Computed values

PW91 run on Au1 Rb1 S1 (100) in No. 63, 6.6 Å film finished: conduction band minimum below the vacuum level = 2.4 eV